Simulation summary

Calculations on BaRuAs [No. 129] (on the lattice of BaRuP) with HSE06 yield a lowest zone-centre optic mode frequency (negative when imaginary) of 63.54 cm-1.

With GGA-PBEsol, we obtain for SrZn₃Al [No. 107] a lowest zone-centre optic mode frequency (negative when imaginary) of 60.16 cm-1.

Calculations on Lu₂GaAl₂N₅ [No. 119] with r²SCAN yield a lowest zone-centre optic mode frequency (negative when imaginary) of 62.43 cm-1, a relative permittivity ε_r (electronic contribution, averaged over directions) of 5.562, an orientationally averaged refractive index in the long-wavelength limit of 2.358 and a birefringence Δn (n_e − n_o) of 0.027.

Calculations on In4Al3P6Sb [Cm] (+4.5% shear strain between [001] and [010]) with HSE06 yield a lowest zone-centre optic mode frequency (negative when imaginary) of 56.64 cm-1.